When the atomic S adsorbate on the Rh(100) slab (1.7 S atoms/nm², most stable site) is calculated with rev-vdW-DF2 (remark: this method missed its lab check on pure metals), the ΔE_S = E(S*) − E(*) − [E(H₂S, gas) − E(H₂, gas)] is -2.94 eV.